Crystal  System  Functional  Remark  Hill bulk modulus [GPa]  Hill shear modulus [GPa]
tetragonal polymorph of ZrO2 (P42/nmc) with cerium replacing 37.5% of the host cations  zero pressure, one Zr20Ce12O64 SQS  r²SCAN+rVV10  not checked against measurements  156  62